DFT results

r2SCAN run on SrCaPdO₃ [C2/m], Ca_Sr + Sr_Ca antisite pair, charge: 0 finished: formation energy of a pair of neighbouring anti-site defects = 0.06 eV
r2SCAN with HSE06 band edges run on BaSi(PO₄)₂ [C2/m], Cl_O defect, Wyckoff 4i, x = 0.32, y = 0, z = 0.88, growth conditions giving the defect its lowest formation energy finished: formation energy (E_F = E_g/2) = 2.26 eV
HSE06 run on WMo₂Se₂S₄ [P3m1], (0001) facet, top layer S, then Mo, S and S, from the bulk band edges finished: E_vac − E_CBM = 4.43 eV
DD-RSH-CAM run on YCo₃O₆ [C2/m], Hᵢ defect finished: (+/0) charge transition level above the VBM = 3.05 eV, (+/0) charge transition level below the CBM = 3.49 eV
HSE06 run on wurtzite AlN [P63mc], interstitial H next to interstitial N (remark: H_i–N_i(-4) may not be converged) finished: binding energy (energy released on pairing) for E_F at the CBM = -0.79 eV
r2SCAN with HSE06 band edges run on hexagonal La₂O₃, Fe_La defect (remark: further charges may be stable) finished: number of unpaired electrons per defect of charge +3 = 2, number of unpaired electrons per defect of charge +2 = 3, number of unpaired electrons per defect of charge +1 = 4, number of unpaired electrons per defect of charge 0 = 5, number of unpaired electrons per defect of charge -1 = 4, number of unpaired electrons per defect of charge -2 = 3
DD-RSH-CAM run on 1T-HfS2 [P-3m1], Al on Hf's site (remark: further charges may be stable) finished: (+/-) charge transition level above the VBM = 0.39 eV, (+/-) charge transition level below the CBM = 1.72 eV
r2SCAN run on YTa₃N₆ [P2₁/m], V_N⁰ defect, 2e site (0.47, 0.25, 0.1), under N-rich conditions finished: formation energy = 0.24 eV